DFT results

PBEsol predicts that CoNiGe2 (space group P21) has a mean distance from the Ni site to its 13 nearest neighbours of 2.635 Å.